DFT results

Crystal	Space group	Functional	Remark	Result
AgScO2	I41/amd	MACE-MPA-0+D3(BJ) (machine-learned potential)	without LO-TO splitting	maximum zone-center phonon frequency (no LO-TO splitting) 448 cm^-1
YGe$_{2}$TaO$_{6}$	Fm$\bar{3}$m	MACE-MPA-0 (machine-learned potential)	-	atomic volume 14.5 Å^3/atom